## tetragonal CdZnTe₂(001) [zincblende (100)] on top of h-YInO₃(10-10)
r²SCAN+rVV10 with HSE06 band edges results
valence band lineup (film measured from the substrate): 2.51 eV
conduction band lineup (film measured from the substrate): 0.469 eV

## Pbam Ca2SnO4(010) on Fm-3m CeO2(111)
r²SCAN+rVV10 with HSE06 band edges results
valence band lineup (film measured from the substrate): 0.203 eV
conduction band lineup (film measured from the substrate): 1.20 eV